RhLaH6 (R-3m, no. 166) by DD-r2SCANH -> computed band gap 2.94 eV